First-principles data

formula & symmetry & case & functional & nearest-neighbour distance d$_{NN}$ of Y (neighbour: N), charge +3 [Å] & Y dopant offset from the lattice site at q = +3 [Å] & nearest-neighbour distance d$_{NN}$ of Y (neighbour: N), charge +2 [Å] & Y dopant offset from the lattice site at q = +2 [Å] & nearest-neighbour distance d$_{NN}$ of Y (neighbour: N), charge +1 [Å] & Y dopant offset from the lattice site at q = +1 [Å] \\
\hline
Si$_2$CN$_4$ (silicon carbodiimide nitride) & No. 41 & substitutional Y on the C site ($\mathrm{Y_{C}}$) & DFT-r2SCAN & 2.34 & 2.25 & 2.19 & 2.44 & 2.15 & 2.36 \\